Crystal, Symmetry, Method, Theoretical E_gap [eV]
tetragonal PdMoV2, "P4/mmm, no. 123", HSE06, 0.00